DFT results

[r²SCAN] SrWF6 (strontium tungsten fluoride) (Fm-3m), starting from the Fm-3m structure: energy relative to the P312 structure = -14.74 meV/atom